Computed values

O on N's site next to a vacancy of Ga in wurtzite GaN [P63mc] (net spin 1 μB at charge -1 and 0 μB at charge -2) was studied in DFT-HSE06 (remark: such values missed their lab check), where its Franck–Condon energy EFC in final charge state -1, from the ground-state geometry of initial charge state -2 equals 0.56 eV, its Huang–Rhys factor for lattice relaxation after the charge-state change -2 → -1, evaluated in charge state -1 equals 13, its effective harmonic phonon energy of the q = -1 potential energy curve in the -1/-2 configuration coordinate diagram equals 36 meV, its Franck–Condon energy EFC in final charge state -2, from the ground-state geometry of initial charge state -1 equals 0.66 eV, its Huang–Rhys factor for lattice relaxation after the charge-state change -1 → -2, evaluated in charge state -2 equals 15 and its effective harmonic phonon energy of the q = -2 potential energy curve in the -1/-2 configuration coordinate diagram equals 40 meV.